- Na2AuGaF6 [C2/m, #12]: DFT-HSE06 (remark: doubtful) hole mass (harmonic mean over directions) 5.549 m_e
- ZrPtS4 [P-1]: rVV10 hole mass (harmonic mean over directions) 0.931 m_e, energy relative to the P2/m order -32.63 meV/atom
- Cs2KHS2O8 [C2/m]: DFT-PBEsol (remark: doubtful) hole mass (harmonic mean over directions) 5.492 m_e
- Cs2ScAlC4O12 [P-1, #2]: DFT-PBEsol (remark: doubtful) hole mass (harmonic mean over directions) 3.548 m_e
- MgBe3Se4 [P-43m, #215], +3% (001) biaxial strain, out-of-plane dimension fixed: DFT-PBEsol hole mass (harmonic mean over directions) 0.467 m_e, energy relative to the unstrained cell 15.40 meV/atom, mean in-plane stress, positive in tension 4.134 GPa
- Hf4ZrSe10, ultrathin sheet, under an in-plane biaxial strain of +3%: DFT-r2SCAN hole mass (harmonic mean over directions) 0.215 m_e, energy relative to the unstrained cell 19.39 meV/atom, mean in-plane stress, positive in tension 2.357 N/m
- LuSiNO2 [Imma, #74], lattice parameters set to LuTiNO2 values: DFT-r2SCAN hole mass (harmonic mean over directions) 0.633 m_e, median energy of the optical transitions 8.038 eV
- Hf4ZrSSe9 [P3m1, #156]: vdW-DF3-opt1 (remark: doubtful: the gap is so narrow that the bands may be inverted) hole mass (harmonic mean over directions) 0.257 m_e
- Ga4As3F3 [Cm]: WC (remark: doubtful: the cells may differ in a second way, such as a distortion that only some of them made, so their differences needn't come from the stated change) hole mass (harmonic mean over directions) 0.126 m_e
- La2PbI2 [R-3m, #166], biaxial ε_∥ = -0.5%, (001) plane: vdW-DF3-opt1 (remark: doubtful: the gap is so narrow that the bands may be inverted) hole mass (harmonic mean over directions) 0.598 m_e
- C38H22 [P2_1/c, #14], pressurized to 0.5 GPa: r²SCAN+D3(BJ) (remark: doubtful: two programs disagree under rVV10) hole mass (harmonic mean over directions) 2.852 m_e
- InAl3P2SbAs [Cm, #8], biaxial ε_∥ = -2%, (100) plane: DFT-PBEsol hole mass (harmonic mean over directions) 0.235 m_e, energy relative to the unstrained cell 9.567 meV/atom, mean in-plane stress, positive in tension -3.147 GPa
- BAlN2 [Pca2_1, #29], +3% (001) biaxial strain, out-of-plane dimension fixed: DFT-PBEsol hole mass (harmonic mean over directions) 0.680 m_e, energy relative to the unstrained cell 29.34 meV/atom, mean in-plane stress, positive in tension 18.98 GPa
- RuN3O3Br [P6_3mc, #186]: r²SCAN+D3(BJ) (remark: doubtful) hole mass (harmonic mean over directions) 2.246 m_e
- C5FeSe5 [C2/c, #15], biaxial ε_∥ = +2%, (100) plane: r²SCAN+rVV10 hole mass (harmonic mean over directions) 1.199 m_e
- Na4Co7O16 [P2_1, #4]: DFT-r2SCAN (remark: doubtful: the gap is so narrow that the bands may be inverted) hole mass (harmonic mean over directions) 5.257 m_e
- Ba3ZrTi2O9 [Pmm2, #25], biaxial ε_∥ = +2%, (010) plane: DFT-PBEsol (remark: doubtful) hole mass (harmonic mean over directions) 1.347 m_e
- CH3GeNO [Pnma]: rVV10 hole mass (harmonic mean over directions) 2.675 m_e
- Ca2GeSb2 [Cmc2_1, #36]: DFT-r2SCAN hole mass (harmonic mean over directions) 0.264 m_e
- Al2NbVO8 [Pmma, #51], biaxial ε_∥ = +1.2%, (001) plane: DFT-r2SCAN hole mass (harmonic mean over directions) 1.550 m_e
- ZnH12TeO9 [R3, #146], pressurized to 3 GPa: TPSS (remark: doubtful) hole mass (harmonic mean over directions) 3.462 m_e
- Mo2Se3Te [R3m, #160]: r²SCAN+rVV10 hole mass (harmonic mean over directions) 1.164 m_e, shear modulus (Hill average) 32.24 GPa, Young's modulus (Hill average) 78.73 GPa, elastic constant C11 170.3 GPa, elastic constant C12 41.78 GPa
- In2Ga3P4Sb [Cm, #8], uniaxial strain ∥ [010]: +1.2%: DFT-r2SCAN hole mass (harmonic mean over directions) 0.169 m_e, energy relative to the unstrained cell 1.088 meV/atom, uniaxial stress, positive in tension 1.259 GPa
- MgVSe2 [C2/m, #12]: DFT-r2SCAN hole mass (harmonic mean over directions) 1.335 m_e, shear modulus (Hill average) 47.25 GPa, Young's modulus (Hill average) 116.9 GPa, highest zone-centre vibration of the computed cell 268.0 cm⁻¹, largest spin moment on one atom 2.599 μB, Poisson's ratio (Hill average) 0.237